{"formula": "K2TiF6 (potassium titanium fluoride)", "sg": "P-3m1", "case": "neutral vacancy on the F sublattice (V_F), 27-atom supercell", "xc": "r2SCAN", "theoretical widest band gap in the vicinity of the Fermi level [eV]": 5.369, "theoretical ε(lowest unoccupied) − ε(highest occupied) [eV]": 0.000}
{"formula": "ordered WS0.75Se1.25", "sg": "P3m1", "xc": "PBE+D3(BJ)", "theoretical widest band gap in the vicinity of the Fermi level [eV]": 0.718, "theoretical ε(lowest unoccupied) − ε(highest occupied) [eV]": 0.718}